Relaxed structures from a DFT study of a Si dangling bond (backed by one Ge, one O and one Si) near the interface of HfO2/SiO2 on Si0.5Ge0.5(001) strained to Si

They can include metastable forms and reference structures, such as a clean host or a free molecule. Learned potentials proposed many of the starting structures, and made any amorphous part.

A reaction's end (ClGe40H4Hf33O130Si82, net moment 1 μB), relaxed in r2SCAN:
290
Lattice="10.8885 0 0 0 10.8885 0 1.0953 -0.3708 38.3968" pbc="T T T"
O 2.835 2.756 0.008
O 8.298 8.133 0.051
Si 9.453 9.274 0.138
Si 4.026 3.865 0.163
Si 1.961 7.055 0.242
Si 4.024 9.441 0.226
Si 1.586 1.744 0.271
Si 7.203 6.971 0.343
Si 7.477 1.811 0.427
Si 9.108 3.621 0.435
Si 0.192 8.109 1.437
Si 2.821 0.096 1.494
Si 5.636 2.752 1.54
Ge 5.59 8.228 1.527
Si 8.468 0.047 1.569
Si 3.018 5.493 1.579
Ge 0.062 2.8 1.675
Si 8.297 5.415 1.679
Si 4.24 1.387 2.908
Si 9.748 6.796 2.935
Ge 1.526 9.522 2.882
Ge 7.003 9.607 2.939
Ge 1.539 4.203 2.978
Ge 4.305 6.848 3.029
Ge 9.737 1.324 3.108
Ge 6.915 4.095 3.062
Si 5.569 0.031 4.34
Si 2.902 2.75 4.302
Si 8.37 8.176 4.292
Si 8.342 2.741 4.415
Si 0.155 5.498 4.407
Si 2.908 8.232 4.353
Ge 0.242 10.844 4.45
Ge 5.621 5.49 4.495
Ge 1.599 1.417 5.8
Ge 6.961 1.365 5.757
Ge 4.174 4.097 5.796
Si 9.703 4.105 5.786
Ge 1.555 6.857 5.755
Ge 7.052 6.883 5.821
Ge 9.659 9.51 5.788
Si 4.257 9.563 5.771
Si 2.938 0.032 7.19
Si 8.335 0.031 7.167
Ge 5.601 2.746 7.183
Si 11.04 2.741 7.178
Si 2.884 5.511 7.187
Si 8.379 5.459 7.194
Si 5.6 8.207 7.182
Ge 11.059 8.174 7.211
Ge 4.247 1.398 8.632
Si 9.679 1.375 8.557
Ge 1.533 4.126 8.56
Ge 6.98 4.126 8.601
Si 4.256 6.83 8.571
Ge 9.684 6.815 8.642
Ge 1.555 9.574 8.6
Ge 7.001 9.552 8.578
Ge 5.653 0.034 10.028
Si 10.987 0.001 9.955
Si 8.332 2.712 9.964
Si 2.922 2.835 9.985
Si 5.573 5.473 9.984
Si 2.934 8.186 9.969
Si 8.341 8.207 10.02
Ge 11.069 5.452 10.053
Ge 1.529 1.393 11.226
Ge 9.616 4.081 11.404
Si 4.262 4.155 11.441
Ge 6.953 6.824 11.38
Ge 1.582 6.865 11.422
Ge 4.286 9.522 11.409
Si 9.674 9.55 11.425
Ge 7.016 1.403 11.478
Si 2.895 0.094 12.626
Ge 11.033 2.659 12.713
Si 5.589 2.77 12.831
Si 8.277 5.468 12.803
Si 11.049 8.204 12.79
Si 8.322 -0.047 12.881
Si 2.963 5.557 12.853
Ge 5.656 8.178 12.912
Ge 1.556 4.087 14.044
Ge 1.585 9.634 14.039
Si 4.228 1.334 14.104
Si 9.659 6.851 14.14
Ge 9.71 1.289 14.228
Ge 6.91 4.132 14.28
Ge 4.189 6.935 14.422
Ge 7.037 9.541 14.459
Si 10.782 5.176 15.282
Si 2.644 2.492 15.374
Si 0.494 0.212 15.515
Si 8.601 2.934 15.456
Si 3.28 8.91 15.526
Si 5.085 10.508 15.475
Si 5.827 5.775 15.655
Si 8.248 7.843 15.765
O 1.534 1.41 15.89
O 9.707 4.083 15.89
O 7.043 6.789 16.049
H 1.175 5.857 16.521
O 3.164 3.188 16.739
O 8.111 2.176 16.811
H 5.318 0.121 16.859
O 2.561 9.038 17.013
O 11.13 10.347 16.952
O 5.211 5.352 17.089
Cl 2.382 6.185 17.157
O 8.95 8.018 17.245
Si 1.261 9.471 17.891
Si 7.878 2.671 18.335
Si 2.637 3.313 18.27
O 6.483 3.479 18.313
O 10.148 5.866 18.271
O 1.073 3.82 18.371
Si 5.341 4.597 18.496
Si 9.859 7.455 18.483
O 11.264 8.246 18.469
O 9.245 3.444 18.775
O 2.737 1.837 18.908
Si 10.55 4.427 18.946
O 3.855 4.145 18.982
O 1.846 10.27 19.161
O 7.531 1.427 19.277
O 5.963 5.547 19.652
Si 2.081 0.786 19.921
O 9.096 7.685 19.93
O 0.616 1.395 20.298
O 6.732 10.037 20.321
O 10.757 4.683 20.518
Si 7.595 0.513 20.592
O 9.195 0.251 20.789
Si 6.425 5.163 21.158
O 2.967 0.588 21.25
Si 10.428 1.054 21.426
O 7.877 4.518 21.422
Si 9.265 7.968 21.528
Hf 6.048 8.779 21.653
O 5.329 4.128 21.796
O 6.421 6.641 21.852
O 10.426 8.941 21.895
O 7.126 1.192 21.974
O 3.307 5.746 22.005
Hf 9.774 4.464 22.154
O 4.188 8.225 22.217
O 10.048 2.418 22.289
O 9.384 6.566 22.399
O 7.921 8.541 22.357
O 2.882 3.14 22.53
Si 3.933 4.353 22.545
O 1.592 7.679 22.492
O 11.078 0.276 22.692
Si 3.059 7.174 22.706
O 5.452 10.26 22.911
Hf 3.179 1.033 23.16
O 11.341 4.818 23.477
Hf 0.732 9.223 23.453
O 2.623 9.941 23.633
Hf 7.638 6.627 23.655
Hf 6.618 0.847 23.868
O 4.947 1.957 23.92
O 1.617 1.811 24.091
O 3.884 4.595 24.2
O 6.516 5.007 24.156
Hf 10.466 1.532 24.322
O 8.906 4.858 24.281
O 8.439 1.967 24.356
O 3.396 7.201 24.382
O 5.933 7.615 24.362
Hf 1.884 3.827 24.515
Hf 4.484 9.184 24.454
O 11.504 7.821 24.993
Hf 10.473 6.025 25.069
O 8.774 7.447 25.115
O 10.67 10.584 25.075
O 6.253 10.149 25.229
Hf 7.545 3.603 25.346
Hf 5.088 5.927 25.317
O 3.748 0.346 25.386
O 11.031 3.085 25.602
O 1.423 5.479 25.806
O 6.615 1.669 25.888
Hf 4.584 2.203 26.061
O 2.755 3.008 26.242
O 5.632 4.015 26.267
Hf 2.199 7.317 26.342
O 3.757 8.775 26.359
O 6.739 6.275 26.658
O 3.805 6.026 26.841
O 9.828 5.992 26.942
O 8.635 9.764 26.855
Hf 6.853 -0.246 27.092
Hf 8.337 7.584 27.112
Hf 10.555 10.409 27.125
O 1.486 0.771 27.179
O 8.037 3.756 27.238
O 1.321 9.116 27.2
Hf 3.054 10.474 27.23
O 9.955 1.446 27.357
Hf 0.977 2.712 27.494
O 4.725 0.886 27.686
O 6.527 8.813 27.889
Hf 6.548 4.913 28.222
O 10.015 7.948 28.346
O 1.985 6.903 28.403
O 7.302 1.129 28.528
O 10.426 3.909 28.536
Hf 8.913 2.49 28.706
O 2.275 3.792 28.653
O 4.941 3.663 28.78
Hf 3.417 5.47 28.823
O 8.062 6.172 28.878
Hf 9.992 5.852 29.08
O 5.264 6.383 29.181
O 2.807 9.721 29.194
O 10.656 10.332 29.209
Hf 0.873 8.51 29.309
Hf 5.633 1.878 29.537
O 0.961 1.864 29.676
O 7.335 3.467 29.732
Hf 5.8 8.324 29.717
O 5.446 10.484 29.993
O 3.764 1.507 30.228
O 11.103 6.937 30.444
Hf 2.392 2.969 30.531
O 9.315 1.881 30.603
O 2.945 5.113 30.711
O 7.417 8.201 30.695
Hf 3.641 10.362 30.847
Hf 10.934 0.49 30.916
O 9.568 4.669 31.062
O 4.433 8.467 31.214
O 0.957 9.361 31.218
O 5.881 2.51 31.568
Hf 7.962 3.245 31.721
O 1.981 0.858 31.93
O 1.086 3.691 31.976
Si 10.607 4.505 32.28
Si 7.742 8.402 32.264
O 3.529 3.379 32.403
O 7.105 4.929 32.4
O 9.202 7.841 32.532
Hf 11.195 7.869 32.471
O 9.911 0.091 32.605
O 2.422 7.214 32.588
O 7.492 9.95 32.635
Si 4.862 2.604 32.844
Hf 2.543 5.186 32.785
O 11.263 5.813 32.95
O 7.834 1.704 32.951
O 3.247 9.839 33.025
O 6.529 7.59 33.08
Si 8.436 0.245 33.245
O 4.295 1.119 33.217
Si 2.782 0.476 33.318
O 4.753 5.943 33.265
Hf 4.086 7.952 33.283
O 9.786 3.582 33.374
Si 6.402 5.937 33.414
O 5.465 3.327 34.177
O 11.221 8.723 34.262
O 1.951 0.777 34.633
O 2.465 5.198 34.747
O 7.21 5.839 34.83
O 8.284 0.066 34.868
Si 10.004 3.433 35.037
O 3.446 7.614 35.142
O 11.527 2.878 35.384
O 8.803 2.514 35.572
O 9.67 4.917 35.57
O 9.283 7.468 35.57
O 3.505 2.544 35.652
Si 5.132 2.803 35.703
Si 10.781 8.14 35.693
O 6.212 1.57 35.835
Si 1.976 1.955 35.757
Si 8.516 6.056 35.783
Si 2.467 6.452 35.764
Si 7.825 1.245 35.873
O 11.849 6.981 36.054
O 10.835 9.218 36.941
O 5.462 3.799 36.955
O 1.882 1.256 37.216
O 2.888 5.882 37.23
O 7.909 5.959 37.288
O 8.155 0.784 37.376
H 5.723 9.62 37.38
H 10.681 3.667 37.499
O 3.996 7.953 38.208

A reaction's end (ClGe40H4Hf33O130Si82, net moment 1 μB), relaxed in r2SCAN:
290
Lattice="10.8885 0 0 0 10.8885 0 1.0953 -0.3708 38.3968" pbc="T T T"
O 2.835 2.759 0.009
O 8.3 8.136 0.05
Si 9.453 9.28 0.126
Si 4.025 3.869 0.152
Si 1.962 7.058 0.231
Si 4.027 9.445 0.213
Si 1.585 1.746 0.261
Si 7.204 6.973 0.33
Si 7.476 1.812 0.416
Si 9.11 3.624 0.424
Si 0.192 8.113 1.425
Si 2.822 0.099 1.484
Si 5.635 2.756 1.53
Ge 5.592 8.232 1.517
Si 8.467 0.05 1.562
Si 3.016 5.495 1.572
Ge 0.061 2.803 1.668
Si 8.298 5.417 1.667
Si 4.24 1.39 2.895
Si 9.748 6.799 2.92
Ge 1.525 9.525 2.868
Ge 7.002 9.61 2.929
Ge 6.913 4.099 3.047
Ge 1.538 4.205 2.968
Ge 4.305 6.853 3.015
Ge 9.735 1.329 3.099
Si 5.567 0.034 4.33
Si 2.901 2.75 4.295
Si 2.907 8.236 4.345
Si 8.369 8.175 4.283
Ge 0.241 -0.042 4.441
Si 8.337 2.747 4.409
Si 0.15 5.501 4.396
Ge 5.62 5.493 4.485
Ge 6.955 1.369 5.744
Ge 1.553 6.858 5.739
Ge 1.597 1.417 5.792
Ge 4.176 4.098 5.782
Si 9.7 4.111 5.775
Ge 7.051 6.882 5.811
Ge 9.659 9.51 5.774
Si 4.254 9.567 5.76
Si 2.934 0.031 7.19
Si 8.331 0.034 7.156
Ge 5.596 2.746 7.184
Si 11.035 2.744 7.167
Si 2.882 5.511 7.177
Si 8.377 5.459 7.195
Si 5.594 8.207 7.171
Ge 11.064 8.179 7.206
Si 9.675 1.377 8.541
Ge 1.534 4.123 8.543
Ge 4.24 1.398 8.631
Ge 6.974 4.126 8.596
Si 4.247 6.832 8.556
Ge 9.691 6.82 8.63
Ge 1.553 9.575 8.602
Ge 6.995 9.556 8.557
Ge 5.643 0.019 10.032
Si 10.981 0.014 9.955
Si 8.328 2.704 9.96
Si 2.905 2.833 9.998
Si 5.561 5.477 9.975
Si 2.932 8.182 9.976
Si 8.344 8.222 10.008
Ge 11.086 5.456 10.051
Ge 1.508 1.397 11.246
Ge 6.932 6.856 11.335
Ge 9.635 4.073 11.373
Si 4.242 4.167 11.437
Ge 1.594 6.86 11.438
Ge 4.297 9.495 11.419
Si 9.669 9.566 11.418
Ge 7.012 1.387 11.467
Si 2.885 0.078 12.639
Si 8.279 5.496 12.729
Ge 11.031 2.676 12.768
Si 5.571 2.76 12.798
Si 11.036 8.206 12.781
Si 8.308 -0.053 12.898
Si 2.954 5.542 12.899
Ge 5.601 8.085 12.956
Ge 1.583 9.607 14.046
Si 4.216 1.338 14.094
Ge 1.516 4.121 14.107
Si 9.638 6.84 14.084
Ge 6.928 4.149 14.155
Ge 9.675 1.296 14.26
Ge 7.005 9.508 14.432
Ge 4.117 6.855 14.588
Si 10.752 5.237 15.346
Si 2.625 2.49 15.383
Si 0.477 0.194 15.522
Si 8.548 2.991 15.45
Si 5.071 10.511 15.47
Si 5.893 5.697 15.648
Si 3.275 8.89 15.568
Si 8.252 7.829 15.755
O 1.522 1.389 15.876
O 9.649 4.12 15.878
O 7.058 6.765 16.042
H 11.261 5.941 16.507
Cl 2.765 6.135 16.717
H 5.348 0.142 16.839
O 7.913 2.352 16.8
O 3.192 3.116 16.753
O 11.106 10.323 16.949
O 5.526 4.981 17.038
O 2.556 9.06 17.039
O 8.959 8.008 17.233
Si 1.244 9.46 17.901
Si 2.637 3.359 18.257
O 1.091 3.92 18.324
Si 7.887 2.634 18.396
O 10.045 5.868 18.411
Si 9.837 7.468 18.508
O 11.271 8.214 18.468
Si 5.394 4.515 18.559
O 6.472 3.324 18.754
O 9.284 3.394 18.765
O 2.682 1.895 18.938
O 3.858 4.18 18.966
Si 10.553 4.421 18.964
O 7.742 1.244 19.175
O 1.804 10.294 19.159
O 5.961 5.594 19.635
Si 2.035 0.813 19.917
O 9.076 7.779 19.943
O 11.444 1.394 20.289
O 6.736 10.005 20.313
O 10.795 4.602 20.544
Si 7.613 0.472 20.577
O 9.181 0.188 20.939
Si 6.434 5.167 21.134
O 2.926 0.601 21.242
O 7.886 4.521 21.409
Si 10.428 1.041 21.465
Si 9.255 7.991 21.547
Hf 6.048 8.754 21.641
O 5.33 4.138 21.776
O 7.064 1.229 21.895
O 6.429 6.633 21.854
O 3.303 5.746 22.009
O 10.42 8.944 21.952
Hf 9.776 4.459 22.16
O 4.191 8.22 22.233
O 10.052 2.409 22.324
O 9.377 6.565 22.379
O 7.91 8.544 22.384
O 2.876 3.146 22.523
Si 3.936 4.351 22.534
O 1.594 7.68 22.504
O 11.148 0.29 22.709
Si 3.058 7.17 22.714
O 5.468 10.248 22.89
Hf 3.155 1.036 23.145
O 11.345 4.83 23.482
Hf 0.746 9.227 23.475
O 2.643 9.94 23.636
Hf 7.642 6.619 23.654
Hf 6.613 0.859 23.811
O 4.933 1.949 23.893
O 1.626 1.829 24.119
O 3.896 4.585 24.195
O 6.52 4.997 24.157
Hf 10.474 1.539 24.338
O 8.437 1.955 24.339
O 8.91 4.857 24.282
O 3.399 7.192 24.39
O 5.938 7.607 24.368
Hf 4.498 9.184 24.443
Hf 1.89 3.841 24.515
O 11.51 7.821 25.009
Hf 10.479 6.025 25.074
O 8.782 7.443 25.113
O 10.678 10.583 25.078
O 6.258 10.163 25.202
Hf 7.547 3.596 25.342
Hf 5.091 5.923 25.316
O 3.746 0.354 25.39
O 11.026 3.102 25.605
O 1.429 5.482 25.815
O 6.607 1.676 25.858
Hf 4.581 2.205 26.038
O 2.757 3.021 26.248
O 5.637 4.016 26.274
Hf 2.21 7.321 26.344
O 3.764 8.783 26.354
O 6.744 6.28 26.658
O 3.814 6.027 26.845
O 8.641 9.763 26.843
O 9.828 5.991 26.946
Hf 6.863 -0.237 27.06
Hf 8.342 7.586 27.105
Hf 10.56 10.408 27.125
O 1.488 0.778 27.181
O 8.04 3.756 27.234
O 1.329 9.123 27.202
Hf 3.061 10.483 27.224
O 9.955 1.446 27.342
Hf 0.982 2.72 27.49
O 4.726 0.906 27.68
O 6.525 8.831 27.876
Hf 6.55 4.918 28.218
O 10.022 7.953 28.34
O 1.995 6.91 28.407
O 7.3 1.134 28.507
O 10.425 3.91 28.536
Hf 8.915 2.488 28.695
O 2.272 3.802 28.657
O 4.939 3.683 28.794
Hf 3.428 5.474 28.824
O 8.065 6.175 28.879
Hf 9.994 5.854 29.075
O 5.27 6.396 29.18
O 2.813 9.726 29.193
O 10.657 10.337 29.208
Hf 0.88 8.513 29.305
Hf 5.633 1.88 29.521
O 0.961 1.869 29.676
O 7.336 3.464 29.724
Hf 5.803 8.338 29.704
O 5.448 10.497 29.991
O 3.764 1.513 30.223
O 11.104 6.941 30.442
Hf 2.394 2.974 30.526
O 9.312 1.879 30.597
O 2.947 5.12 30.713
O 7.421 8.216 30.683
Hf 3.644 10.37 30.843
Hf 10.935 0.494 30.911
O 9.568 4.669 31.062
O 4.441 8.475 31.211
O 0.959 9.364 31.215
O 5.883 2.509 31.563
Hf 7.962 3.243 31.709
O 1.983 0.861 31.928
O 1.088 3.694 31.975
Si 10.608 4.507 32.277
Si 7.743 8.409 32.253
O 3.531 3.382 32.4
O 7.107 4.928 32.393
O 9.202 7.846 32.527
Hf 11.194 7.871 32.459
O 9.914 0.095 32.604
O 2.423 7.217 32.583
O 7.492 9.954 32.632
Si 4.865 2.606 32.835
Hf 2.543 5.188 32.777
O 11.262 5.816 32.948
O 7.836 1.709 32.952
O 3.25 9.842 33.025
O 6.532 7.592 33.067
Si 8.438 0.249 33.239
O 4.296 1.124 33.219
Si 2.784 0.479 33.313
O 4.755 5.945 33.261
Hf 4.089 7.955 33.27
O 9.79 3.583 33.374
Si 6.404 5.94 33.402
O 5.467 3.33 34.171
O 11.225 8.726 34.254
O 1.953 0.78 34.63
O 2.465 5.201 34.744
O 7.213 5.843 34.82
O 8.286 0.068 34.865
Si 10.005 3.436 35.032
O 3.45 7.619 35.137
O 11.528 2.882 35.385
O 8.807 2.517 35.576
O 9.671 4.919 35.57
O 9.286 7.471 35.568
Si 1.977 1.959 35.749
O 3.507 2.547 35.653
Si 5.133 2.807 35.692
Si 10.784 8.144 35.682
O 6.213 1.576 35.834
Si 8.518 6.059 35.772
Si 2.471 6.458 35.754
Si 7.825 1.248 35.865
O 11.854 6.99 36.057
O 5.46 3.804 36.948
O 10.832 9.225 36.932
O 1.881 1.259 37.21
O 2.891 5.885 37.223
O 7.908 5.965 37.278
O 8.152 0.783 37.37
H 5.728 9.621 37.367
H 10.688 3.673 37.492
O 4 7.955 38.203

A reaction's end (ClGe40H4Hf33O130Si82, net moment 1 μB), relaxed in r2SCAN:
290
Lattice="10.8885 0 0 0 10.8885 0 1.0953 -0.3708 38.3968" pbc="T T T"
O 8.289 8.116 0.038
Si 4.016 3.849 0.146
Si 9.443 9.259 0.121
Si 1.953 7.043 0.226
Si 4.017 9.428 0.213
Si 1.576 1.728 0.256
Si 7.193 6.955 0.328
Si 7.468 1.795 0.412
Si 9.1 3.607 0.42
Si 0.184 8.097 1.421
Si 2.814 0.083 1.482
Si 5.628 2.739 1.526
Ge 5.583 8.215 1.514
Si 8.461 0.033 1.555
Si 3.01 5.479 1.562
Ge 0.053 2.787 1.662
Si 8.289 5.401 1.664
Si 4.234 1.373 2.895
Si 9.741 6.783 2.921
Ge 1.519 9.508 2.869
Ge 6.996 9.594 2.926
Ge 6.908 4.081 3.048
Ge 1.532 4.19 2.963
Ge 4.298 6.833 3.015
Ge 9.731 1.311 3.095
Si 5.564 0.018 4.328
Si 2.896 2.739 4.29
Si 2.902 8.217 4.34
Si 8.365 8.164 4.279
Si 8.337 2.728 4.403
Si 0.15 5.485 4.393
Ge 0.238 10.832 4.437
Ge 5.615 5.478 4.481
Ge 6.957 1.353 5.746
Ge 1.549 6.844 5.745
Ge 1.594 1.406 5.789
Ge 4.169 4.086 5.784
Si 9.699 4.093 5.774
Ge 7.047 6.871 5.809
Si 4.251 9.548 5.759
Ge 9.654 9.498 5.775
Si 2.933 0.018 7.177
Si 8.334 0.022 7.157
Ge 5.597 2.736 7.171
Si 11.037 2.73 7.169
Si 8.376 5.448 7.182
Si 2.88 5.5 7.177
Si 5.596 8.195 7.172
Ge 11.053 8.163 7.2
Ge 4.246 1.383 8.617
Si 9.676 1.365 8.552
Ge 1.532 4.114 8.552
Ge 6.978 4.115 8.589
Si 4.252 6.817 8.563
Ge 9.679 6.804 8.632
Ge 7.002 9.541 8.566
Ge 1.547 9.566 8.59
Ge 5.66 0.028 10.014
Si 10.983 -0.007 9.954
Si 8.329 2.705 9.957
Si 2.921 2.814 9.973
Ge 11.066 5.442 10.042
Si 5.574 5.459 9.977
Si 2.927 8.178 9.955
Si 8.338 8.199 10.014
Ge 1.525 1.387 11.227
Si 4.269 4.126 11.427
Ge 9.612 4.076 11.398
Ge 6.952 6.813 11.374
Ge 1.573 6.863 11.41
Ge 4.281 9.523 11.385
Si 9.666 9.543 11.425
Ge 7.019 1.394 11.476
Si 2.905 0.092 12.619
Ge 11.033 2.662 12.711
Si 5.595 2.751 12.842
Si 2.955 5.526 12.81
Si 8.291 5.476 12.802
Si 11.041 8.197 12.789
Si 8.317 -0.05 12.889
Ge 5.652 8.186 12.888
Ge 1.539 4.109 14.038
Ge 1.602 9.621 14.02
Si 4.228 1.314 14.124
Ge 9.725 1.282 14.23
Si 9.679 6.836 14.155
Ge 6.938 4.121 14.274
Ge 4.188 6.899 14.358
Ge 7.01 9.534 14.461
Si 2.635 2.512 15.347
Si 10.856 5.235 15.373
Si 0.529 0.204 15.498
Si 8.653 2.957 15.455
Si 3.25 8.809 15.514
Si 5.038 10.455 15.503
Si 5.835 5.783 15.604
Si 8.241 7.846 15.747
O 1.547 1.42 15.9
O 9.756 4.099 15.894
O 7.044 6.778 16.062
O 3.126 3.277 16.703
O 8.135 2.204 16.81
H 5.276 0.06 16.89
O 11.191 10.297 16.913
O 5.128 5.404 17.034
O 2.469 8.702 16.977
O 8.94 8.072 17.223
Si 1.284 9.394 17.862
Si 2.606 3.341 18.237
Si 7.917 2.734 18.32
O 6.517 3.566 18.257
O 1.107 3.979 18.344
O 10.114 5.927 18.259
Si 5.294 4.57 18.377
Si 9.814 7.509 18.481
O 11.232 8.272 18.54
O 9.282 3.503 18.741
O 2.711 1.874 18.866
O 3.835 4.18 18.939
Si 10.555 4.513 18.938
O 1.962 10.268 19.035
O 7.536 1.567 19.322
Cl 4.847 8.119 19.335
O 5.93 5.543 19.611
H 5.552 6.519 19.569
Si 2.103 0.764 19.86
O 9.014 7.728 19.902
O 0.621 1.336 20.229
O 6.738 10.208 20.362
O 10.748 4.738 20.514
Si 7.603 0.642 20.634
O 9.189 0.317 20.797
O 2.975 0.578 21.195
Si 6.408 5.098 21.221
O 7.85 4.445 21.339
Si 10.459 1.072 21.404
Si 9.15 7.984 21.508
Hf 5.907 8.825 21.465
O 5.258 4.074 21.719
O 6.336 6.588 21.822
O 10.306 8.937 21.948
O 7.137 1.333 22.006
O 3.308 5.764 21.982
Hf 9.759 4.483 22.152
O 10.097 2.443 22.262
O 9.276 6.56 22.342
O 7.767 8.517 22.274
O 4.182 8.241 22.4
O 2.82 3.136 22.476
Si 3.875 4.337 22.511
O 1.571 7.693 22.458
O 11.102 0.279 22.659
Si 3.021 7.163 22.737
O 5.324 10.35 22.849
Hf 3.173 0.995 23.125
Hf 0.687 9.215 23.447
O 11.321 4.837 23.458
O 2.565 9.95 23.64
Hf 7.566 6.667 23.651
Hf 6.559 0.851 23.837
O 4.898 1.985 23.909
O 1.619 1.797 24.089
O 6.485 4.997 24.101
O 3.849 4.57 24.163
O 8.875 4.86 24.245
Hf 10.457 1.523 24.3
O 8.437 1.971 24.35
O 3.327 7.141 24.407
O 5.891 7.581 24.423
Hf 4.474 9.171 24.41
Hf 1.854 3.808 24.502
O 11.472 7.8 24.977
O 10.636 10.569 25.047
Hf 10.437 6.012 25.067
O 8.746 7.442 25.1
O 6.264 10.116 25.16
Hf 7.526 3.594 25.316
Hf 5.049 5.887 25.308
O 3.755 0.33 25.37
O 11.005 3.075 25.578
O 1.381 5.456 25.808
O 6.583 1.645 25.853
Hf 4.552 2.188 26.048
O 2.728 3.006 26.231
O 5.61 3.993 26.228
Hf 2.174 7.296 26.325
O 3.722 8.759 26.326
O 6.726 6.232 26.639
O 3.779 5.997 26.836
O 8.614 9.743 26.841
O 9.78 5.967 26.931
Hf 6.828 10.621 27.041
O 1.467 0.755 27.148
Hf 8.305 7.564 27.101
Hf 10.534 10.394 27.102
O 8.008 3.725 27.215
O 1.289 9.094 27.183
Hf 3.034 10.45 27.203
O 9.94 1.43 27.334
Hf 0.954 2.696 27.478
O 4.706 0.857 27.669
O 6.494 8.796 27.857
Hf 6.525 4.886 28.206
O 9.985 7.917 28.335
O 1.97 6.888 28.397
O 7.28 1.098 28.491
O 10.397 3.887 28.518
O 2.248 3.775 28.646
Hf 8.886 2.462 28.681
O 4.92 3.628 28.746
Hf 3.392 5.452 28.813
O 8.029 6.147 28.874
Hf 9.96 5.828 29.071
O 5.242 6.359 29.166
O 2.784 9.703 29.171
O 10.63 10.311 29.186
Hf 0.847 8.486 29.289
Hf 5.612 1.842 29.512
O 0.94 1.841 29.656
O 7.31 3.436 29.712
Hf 5.776 8.306 29.693
O 5.423 10.463 29.98
O 3.741 1.483 30.209
O 11.08 6.912 30.429
Hf 2.371 2.943 30.518
O 9.289 1.854 30.581
O 2.933 5.084 30.704
O 7.394 8.191 30.672
Hf 3.614 10.339 30.826
Hf 10.91 0.467 30.894
O 9.544 4.644 31.049
O 4.409 8.443 31.191
O 0.934 9.338 31.197
O 5.858 2.485 31.549
Hf 7.937 3.218 31.701
O 1.958 0.836 31.913
O 1.063 3.668 31.96
Si 7.721 8.382 32.242
Si 10.584 4.482 32.266
O 3.504 3.35 32.395
O 7.085 4.902 32.385
O 9.181 7.819 32.509
Hf 11.174 7.845 32.45
O 9.891 0.069 32.587
O 2.401 7.188 32.569
O 7.471 9.928 32.623
Si 4.842 2.577 32.827
Hf 2.521 5.159 32.772
O 7.814 1.681 32.936
O 11.241 5.79 32.936
O 3.222 9.814 33.004
O 6.509 7.565 33.055
Si 8.417 0.222 33.23
O 4.276 1.092 33.201
Si 2.761 0.452 33.299
O 4.734 5.919 33.252
Hf 4.066 7.928 33.259
O 9.768 3.557 33.362
Si 6.384 5.914 33.396
O 5.448 3.3 34.16
O 11.203 8.701 34.242
O 1.935 0.755 34.618
O 2.447 5.178 34.735
O 7.194 5.821 34.812
O 8.27 0.046 34.855
Si 9.987 3.412 35.023
O 3.428 7.596 35.121
O 11.511 2.857 35.372
O 3.49 2.522 35.639
O 8.787 2.494 35.561
O 9.653 4.896 35.556
O 9.267 7.449 35.556
Si 1.961 1.933 35.742
Si 5.117 2.78 35.686
Si 2.452 6.436 35.748
Si 10.765 8.121 35.675
O 6.197 1.548 35.824
Si 8.5 6.036 35.767
Si 7.81 1.224 35.86
O 11.834 6.964 36.041
O 5.449 3.779 36.937
O 10.821 9.201 36.922
O 1.87 1.236 37.203
O 2.877 5.87 37.215
O 7.895 5.943 37.273
O 8.142 0.765 37.364
H 5.718 9.608 37.368
H 10.675 3.654 37.486
O 3.989 7.94 38.194
O 3.92 2.369 38.392
